Calculated properties

GGA-PBEsol gives one adsorbed O atom on an Nb(110) substrate (remark: not checked against measurements) an adatom adsorption energy E_ads (gas-phase atom as zero, negative if bound) of -8.248 eV. HSE06+D3(BJ)//r2SCAN+rVV10 predicts that a single Al adatom on monolayer h-BN (remark: the same calculation in r2SCAN+rVV10 missed its lab check on metal adatoms) has an adatom adsorption energy E_ads (gas-phase atom as zero, negative if bound) of -0.429 eV.